At the r2SCAN level, LaIrGa [Pnma] shows a Vzz(La) of 5.44 ×10²¹ V/m², an electric field gradient asymmetry η at the lanthanum nucleus of 0.09, an abs(CQ) for La of 27.1 MHz, a highest La NQR frequency of 5.80 MHz, a Vzz(Ga) of 3.79 ×10²¹ V/m² and an electric field gradient asymmetry η at the gallium nucleus of 0.99. At the r2SCAN level, Fe2Co3Pt2 [C2/m, no. 12] shows a Vzz(Fe) of -0.88 ×10²¹ V/m² and an electric field gradient asymmetry η at the iron nucleus of 0.44. According to r2SCAN, MnPtGa [P-62m, no. 189] has a Vzz(Mn) of -1.96 ×10²¹ V/m², an electric field gradient asymmetry η at the manganese nucleus of 0.21, an abs(CQ) for Mn of 15.6 MHz, a highest Mn NQR frequency of 4.65 MHz, a Vzz(Ga) of 7.07 ×10²¹ V/m² and an electric field gradient asymmetry η at the gallium nucleus of 0.13. At the r2SCAN+rVV10 level, C16H17BrN2O4 [P-1, no. 2] shows a Vzz(Br) of 74.0 ×10²¹ V/m², an electric field gradient asymmetry η at the bromine nucleus of 0.05, an abs(CQ) for Br of 553 MHz and a highest Br NQR frequency of 276 MHz.